DFT results

| compound | symmetry | case | theory | remark | result |
|---|---|---|---|---|---|
| hydroxylated MgO(111) surface (13.1 bridging OH per nm²) after adsorption of 4.4 HF per nm² | - | surface area of 0.92 nm² per cell | HSE06//r2SCAN+rVV10 | a rebuilt layer, which a real surface needn't reach | vacuum-referenced VBM of the slab's upper half -7.09 eV; LUMO level of the upper half of the slab relative to vacuum -1.45 eV |
| Y/Al co-doped SrTiO3 perovskite (6 Y replacing Sr and 6 Al replacing Ti per 8 f.u.) | - | one stress-free SQS supercell, Pm symmetry, apc ≤ bpc ≤ cpc | DFT (PBEsol) | not checked against measurements | lattice parameter a 3.728 Å; b-axis lattice constant 3.746 Å; lattice parameter c 3.767 Å; cell volume per formula unit 52.60 Å³; mean interoctahedral B–X–B bond angle 154.4 °; largest departure of a unit-cell angle from 90° 1.1 ° |
| β-Si3N4 | - | manganese on the silicon site, charge 0, spin 3/2, about Cs symmetry, nucleus: Mn with 4 N at 1.80 to 1.85 Å, part of the defect and with the most spin | r2SCAN on HSE06 geometries | transition-metal guests' couplings missed their lab check; the orbital term is left out, and may be large | isotropic hyperfine constant a of ⁵⁵Mn -71.3 MHz; axial hyperfine constant b(⁵⁵Mn) (A∥ = A_iso + 2b) -32.0 MHz |
| bare TiN(100) slab | - | MoCl5 adsorbed on a full inhibitor layer of butyltrihydroxysilane (bound by Si(nBu)(OH)3 → SiC4H11O3* + ½ H2; 5.6 per nm²), less one molecule per cell,, at a gas pressure of 10 Pa, in a 1.78 nm² simulation cell | transition-state theory on optB88-vdW//r2SCAN+rVV10 | not checked against measurements; the adsorbed precursor is ionized, so this holds only at about one per cell; with estimated vibrations | log10(equilibrium coverage) of the molecularly adsorbed species at 400 °C, as a fraction of sites and with reactions neglected -2.5 |
| amorphous InGaZnO_x (In/Ga/Zn molar ratio 5/1/6) | - | Zn atom (neighbours O at 1.94, 1.96, 1.98 and 2.06 Å; nearest metal Zn at 2.92 Å; 2.43 Å from the defect) at interstitial H (charge +1; as a hydroxyl; nearest metals Zn at 2.4 Å, Zn at 2.5 Å, In at 2.5 Å, Zn at 2.5 Å and Ga at 2.6 Å) | HSE06 on r2SCAN geometries | such values missed their lab check; a learned potential made the glass; the sign means little, as η is near 1 | ⁶⁷Zn C_Q -15.8 MHz; asymmetry ηQ of the quadrupole coupling tensor 0.94 |
| the gas-phase reaction CoH(CO)4 → CoH(CO)3 + CO | - | - | PBE0-D3(BJ) | - | reactant Co-C distance to the leaving group 1.782 Å; cumulative Wiberg-Mayer bond order of the leaving ligand to the remaining fragment 0.69; k_rel (relaxed force constant) of the bond undergoing dissociation 285 N/m; sum of Bader atomic charges over the leaving ligand in the reactant -0.10 e; unrelaxed electronic dissociation energy 214 kJ mol⁻¹ |
| HfO2 | Pca21 | N on O's site next to interstitial H, charge -2, at a 4-fold site of O, C1 symmetry, local vibrational mode: the 3rd highest of 3 | PBEsol at r2SCAN's lattice | - | harmonic wavenumber 1039 cm^-1 |
| BaPd4B | Pnma, orthorhombic | structure optimized with r2SCAN, axes chosen so that c > a > b | LAK + Boltzmann transport with a constant relaxation time | the same calculation in r2SCAN missed its lab check on Hall coefficients for a constant mean free path; the mean Hall coefficient's sign depends on the scattering that is assumed; so anisotropic that a polycrystal's value can lie far from the mean | low-field ordinary Hall constant at 295 K for a field applied along the a direction (positive if hole-like) 12.0 ×10⁻¹⁰ m³/C; weak-field ordinary Hall coefficient at 295 K with the magnetic field along the b axis -5.00 ×10⁻¹⁰ m³/C; initial slope dρ_H/dB of the ordinary Hall resistivity at 295 K for B ∥ c (negative if electron-like) -8.02 ×10⁻¹⁰ m³/C; ordinary Hall effect (OHE) coefficient averaged over orientations at 295 K (weak field, negative for electrons) -0.353 ×10⁻¹⁰ m³/C |
| the reaction TiBr4* + Si* → TiBr3* + SiBr* on Si-terminated C49-TiSi2(021) (axes a < c < b) | - | - | harmonic transition-state theory on RPBE//rev-vdW-DF2 | the path may rise further; only an estimate, as no saddle converged | 200 °C forward rate constant per site at unit coverages, log10(k/s⁻¹) 9.1; 300 °C forward rate constant per site at unit coverages, log10(k/s⁻¹) 9.7; 400 °C forward rate constant per site at unit coverages, log10(k/s⁻¹) 10.0 |
| a-TiO2 (4.1 OH/nm²) | - | reaction O-H* + Hf(OtBu)4 → O-Hf(OtBu)3* + tBuOH (Hf(OtBu)4 = tetrakis(tert-butoxo)hafnium), at a gas pressure of 10 Pa, in a 1.46 nm² simulation cell | transition-state theory on HSE06-D3(BJ)//r2SCAN+rVV10 | not checked against measurements; an upper limit; one patch of a glass that a learned potential made; the path is probably at a poor site | Arrhenius activation energy for desorption of the gaseous product at 250 °C 0.68 eV; log10(k_des/s⁻¹) of the gaseous product at 250 °C 12.0 |
| bare Co(0001) | - | reaction Cl* + SiMe3* → SiMe3Cl (ligand's removal by a reducing agent's fragment; following SiMe3Cl → SiMe3* + Cl*; the grafted Si is bonded to three Co of the surface), 0.84 nm² cell | r2SCAN+rVV10 | not checked against measurements | activation energy Ea 1.56 eV; reverse reaction barrier relative to the adsorbed product state 0.53 eV; max(Ej − Ei) over all states i and later states j of the reaction path, including the desorbed state 1.67 eV |
| H* + SiCH3* → Si* + CH4* on Ni(111) | - | - | harmonic transition-state theory on r2SCAN+rVV10//rev-vdW-DF2 | the same calculation in rev-vdW-DF2 missed its lab check on barriers | 200 °C forward rate constant per site at unit coverages, log10(k/s⁻¹) -11.4; 300 °C forward rate constant per site at unit coverages, log10(k/s⁻¹) -7.1; 400 °C forward rate constant per site at unit coverages, log10(k/s⁻¹) -4.1; log10 kb (s⁻¹ per site, unit coverages) at 300 °C -1.3 |
| reaction Zr(O)H(g) → ZrH(g) + O(g) | - | - | PBE0-D3(BJ)//ωB97X-D3(BJ) | not checked against measurements; a ground state's spin is unsure | bond dissociation energy at 0 K 7.71 eV |
| the aqueous reaction NH3 + Ga(OH)2(OGa(OH)2(H2O))(H2O) → Ga(OH)2(NH2)(H2O) + Ga(OH)3(H2O) | - | undissociated molecules at 1 mol/L in pure water, no explicit solvent | r2SCAN-D4/SMD//B3LYP-D4 | checked against only a few measurements | Gibbs free energy of reaction at 25 °C 2.8 kJ mol⁻¹ |
| polar orthorhombic (Pca21) Hf0.5Zr0.5O2 with Ge on 3.12% of the cation sites and uncompensated vacancies on 1.56% of the O sites | - | stress-free, one quasi-random Zr16Hf15GeO63 cell | HSE06 hybrid DFT | not checked against measurements | Hill-averaged bulk modulus 198 GPa; GH 106 GPa |
| amorphous InGaZnO_x (In/Ga/Zn molar ratio 1/3/2) | - | O atom (bonded to 2 In, 1 Ga and 1 Zn; to 1 In, 1 Ga and 1 Zn without the defect; 2.40 Å from the defect) at an O vacancy (charge 0; the missing O was bonded to 1 In and 3 Ga; nearest metals Ga at 1.4 Å, Ga at 1.5 Å, Ga at 2.4 Å, In at 2.4 Å and Ga at 3.2 Å) | HSE06 on r2SCAN geometries | such values missed their lab check; a learned potential made the glass | ¹⁷O quadrupole coupling constant (C_Q) 1.02 MHz |
| HfO2/SiO2 on Si0.75Ge0.25(001) pseudomorphically strained to Si | - | interstitial H (charge -1; 1.4 Å into the amorphous SiO2 from the Si0.75Ge0.25/SiO2 interface at the channel's upper face; nearest its centre are H at 0.0 Å, Si at 1.5 Å and O at 2.4 Å) in a stack | PBEsol on HSE06 geometries | atoms' shifts narrowly missed their lab check; one small model of the interface; the alloy is an ordered stand-in | defect-induced initial-state O 1s core-level shift for one atom 4.1 Å from the defect center -0.17 eV; defect-induced initial-state Si 2p core-level shift for one atom 4.2 Å from the defect center -0.19 eV; defect-induced initial-state O 1s core-level shift for one atom 4.2 Å from the defect center 0.00 eV |
| gas-phase dissociative ionization e⁻ + Rh(allyl)(CO) → Rh(allyl)⁺ + CO + 2 e⁻ | - | - | r2SCAN-D4//ωB97X-D3(BJ) | not checked against measurements | minimum energy thermochemically required for the reaction at 0 K 9.27 eV |
| wurtzite CdSe | - | interstitial chromium | DD-RSH-CAM | a lower state may be missing; spin-orbit coupling matters here, and is left out; less sure for a partly filled d or f shell; this method missed its lab check | (2+/+) charge transition level above the VBM 1.37 eV; (2+/+) charge transition level below the CBM 0.73 eV |
| non-polar orthorhombic (Pbcn) HfO2 with uncompensated vacancies on 3.12% of the O sites | - | constrained to polar-phase (001) (ε_biaxial = 0%), own most stable orientation, Hf32O62 per cell | DFT-LDA | not checked against measurements | calculated electronic band gap (counting any defect levels) 1.06 eV |
| gas-phase reaction Ta(NtBu)(OH)3 → Ta(NtBu)(OH)2 + OH | - | - | a collision-limit estimate on ωB97M(2)//PBE0-D3(BJ) | not checked against measurements | maximum possible log10 k∞ at 200 °C, k∞ in s⁻¹ -37.8; maximum possible log10 k∞ at 300 °C, k∞ in s⁻¹ -27.8; maximum possible log10 k∞ at 400 °C, k∞ in s⁻¹ -20.8 |
| Ni2GeP | Pbcm, orthorhombic | DFT structure at the r2SCAN level, a axis longest and c shortest | r2SCAN meta-GGA | - | ballistic-limit conductance per cross-sectional area, current crossing the (111) plane 0.718 ×10¹⁵ S/m² |
| Co at the (20-21)[1-210] symmetric tilt boundary in hexagonal close-packed Ru | - | occupying Ru lattice sites, 1.39 solutes per nm² | PBEsol + Landauer transport | the same calculation in r2SCAN missed its lab check on pure metals' clean boundaries; what a magnetic solute adds depends strongly on the functional; the functionals differ on the solute's moment; may not be converged; its magnetic state is unsure | additional specific resistance due to the solute 0.016 fΩ m²; RA 0.488 fΩ m²; average reflection probability R 42.2 %; Landauer conductance per unit area 0.8640 ×10¹⁵ S/m² |
| gaseous SnH(vinyl) | - | name: hydrido(vinyl)tin | r2SCAN-D4//ωB97X-D3(BJ) | not checked against measurements | first vertical ionization energy 8.31 eV; IE_ad (rearranged cation structure) 6.49 eV; vertical first electron affinity 1.16 eV; adiabatic electron affinity 1.27 eV; anion VDE 1.24 eV |
| Si44N62H26 model of a-SiN:H with 20% hydrogen content | - | reaction Si-H + HBr → Si-Br + H2 of one molecule with one Si-H bond, at one 1.48 Å bond picked for a low transition state, with the attacked Si bonded to H at 1.48, N at 1.72, N at 1.73 and N at 1.75 Å, and the leaving H to 1 Si, in the product | r2SCAN+rVV10 | the glass is a bond-switching model | Si···Br separation of the attacked centre and the guest molecule's Br 2.26 Å |
| wurtzite Ga0.75Sc0.25N with O on 12.5% of the anion sites and compensating vacancies on 4.17% of the cation sites | - | stress-free, one quasi-random Ga34Sc12N42O6 cell, single domain | DFT-LDA | the same calculation in r2SCAN+rVV10 missed its lab check | d33 piezoelectric coefficient 9.9 pm/V; d31 piezoelectric coefficient -3.7 pm/V; d15 piezoelectric coefficient -3.5 pm/V; thin-film piezoelectric coefficient d33,f along c, substrate-clamped 6.54 pm/V |
| Al adatom on Al-terminated fluorite PtAl2(111) | - | most stable termination, unreconstructed | PBEsol + transition-state theory with r2SCAN vibrations | the same calculation in r2SCAN missed its lab check on pure metals' adatoms | log10 of the defect diffusion coefficient in cm²/s at 300 °C -9.7; decimal logarithm of the thickness-weighted surface mass diffusivity δD in cm³/s at 100 °C in the stoichiometric crystal -25.0; decimal logarithm of the thickness-weighted surface mass diffusivity δD in cm³/s at 300 °C in the stoichiometric crystal -19.4; decimal logarithm of the thickness-weighted surface mass diffusivity δD in cm³/s at 400 °C in the stoichiometric crystal -17.8 |
| amorphous InGaZnO_x (In/Ga/Zn molar ratio 2/1/1) | - | O atom (bonded to 2 In and 1 Ga; 2.95 Å from the defect) at an O vacancy holding two H (charge +2; as one H on metal and a hydroxyl; the missing O was bonded to 4 In; nearest metals In at 2.0 Å, In at 2.3 Å, In at 2.4 Å, In at 2.7 Å and In at 3.6 Å) | HSE06 on r2SCAN geometries | such values missed their lab check; a learned potential made the glass | ¹⁷O quadrupole coupling constant (C_Q) 6.11 MHz |
| low-density amorphous InGaZnO4 (5.53 g/cm³) | - | O atom (bonded to 2 In and 1 Ga; 3.61 Å from the defect) at interstitial H (charge -1; as a hydroxyl; nearest metals Ga at 2.2 Å, Zn at 2.4 Å, In at 2.7 Å, Ga at 2.8 Å and Zn at 2.9 Å) | r2SCAN meta-GGA | not checked against measurements; a learned potential made the glass; metals trap two of the electrons, and in HSE06 such forms are almost never as stable as charge +1; includes a lasting rearrangement of the glass; without the cell's charged background, about 0.2 eV higher per unit of positive charge; with the core hole its sign may differ | initial-state chemical shift of the O 1s binding energy from its mean in the defect-free film 0.58 eV; O 1s binding energy shift in the initial-state approximation, relative to the same atom without the defect 0.25 eV |
| gas-phase formation of Co(NH2NH)(CO)3 and CH3CHCH2 from Co(CH2CHCH2)(CO)3 and N2H4 by protonolysis | - | - | r2SCAN-D4//ωB97X-D3(BJ) | the same calculation in ωB97M-V missed its lab check on transition metals' reaction enthalpies | ΔH_rxn at 298 K 26.7 kJ mol⁻¹ |
| MoBr4* dissociation to MoBr3* + Br* on Br/Mo(110) with an initial coverage of 5.3 Br atoms/nm² | - | in-plane cell area 1.12 nm² | harmonic transition-state theory on rev-vdW-DF2 | this method missed its lab check on clean surfaces' barriers; the barrier may be too high, as the path starts above the reactants' lowest state; no saddle, and the path may rise further | log₁₀ of the reaction probability per gas-surface collision at 300 °C, without blocking by the layer 0.0 |
| alpha-quartz SiO2 | - | arsenic–germanium complex (As_Si–Ge_Si), charge state -1 | r2SCAN meta-GGA | such values missed their lab check | ΔEB(O 1s) w.r.t. perfect bulk (initial-state approx., 1 atom, 0.8 Å from defect center) -0.99 eV; ΔEB(O 1s) w.r.t. perfect bulk (initial-state approx., 1 atom, 2.2 Å from defect center) -2.36 eV; ΔEB(O 1s) w.r.t. perfect bulk (initial-state approx., 1 atom, 2.3 Å from defect center) -0.67 eV; initial-state ΔEB(O 1s), defective minus perfect crystal, for a single atom 2.8 Å from the defect centre (lower signed value of 2 site types there) -2.30 eV; O 1s BE shift vs. defect-free bulk in the initial-state approximation (single atom 2.8 Å from the defect centre, higher-valued of 2 environments at this distance) -1.30 eV; ΔEB(O 1s) w.r.t. perfect bulk (initial-state approx., 1 atom, 2.9 Å from defect center) -0.62 eV |